Calculated properties

Compound, Symmetry, System, Functional, Remark, Transverse orbital magnetoresistance Δρ/ρ at Bλ = 100 T nm (averaged over three axes) [%], Transverse orbital magnetoresistance Δρ/ρ at Bλ = 1000 T nm (averaged over three axes) [%], Orbital LMR at B × MFP = 100 T nm (mean of three axes) [%], Orbital LMR at B × MFP = 1000 T nm (mean of three axes) [%]
orthorhombic La3Pd4Zn4, "Immm, orthorhombic", "relaxed using the r2SCAN functional, a the shortest axis and c the longest", LAK + Boltzmann transport with a constant mean free path, not checked against measurements, 3.6, 78, 1.7, 23